The (010) face of orthorhombic Co3Si (Cmcm) (11.0 Å thick layer) was studied in BLYP, where its DOS near E_F (about ±0.2 eV) equals 1.072 states/eV per atom, its spin polarization around the Fermi energy equals -44.87 % and its largest atomic spin magnetic moment equals 1.739 μB.